First-principles data

At the harmonic transition-state theory on r2SCAN+rVV10//rev-vdW-DF2 level, the surface reaction CH3CH(CH3)OH(ad) → CH3CH(CH2)OH(ad) + H(ad) on ethylbenzene-modified Mo(110) (1.7 molecules nm⁻²) (1.75 nm² cell, PhEt: ethylbenzene) (remark: the same calculation in rev-vdW-DF2 missed its lab check on clean surfaces' barriers; the search may have missed a lower arrangement of the layer; any barrier to entering the layer is left out; may be too fast, as any rise to the separated fragments isn't counted) shows a log10 of the reactive uptake coefficient at 300 °C, excluding site blocking by the layer of -2.0.
At the r2SCAN on r2SCAN+rVV10 geometries level, hexagonal 2H-MoSe2 (P63/mmc) with Se sites 1% occupied by N (3.2×10²⁰ dopants/cm³) (layered bulk, neutral dopants in a periodic supercell, undoped r2SCAN+rVV10 lattice parameters, without SOC) (remark: not checked against measurements; its carriers are neither clearly free nor bound; the valence band edge is ill-defined) shows a shift of the lowest minority-spin VBM-derived level upon doping of -0.233 eV, a minority-spin spectral weight of the lowest level of the split valence band edge of 38 %, a change in energy with doping of the next-to-lowest level split from the top of the valence band, for minority spin of 0.197 eV and a spectral weight of the second-lowest-energy component of the split valence band maximum in the minority-spin channel of 60 %.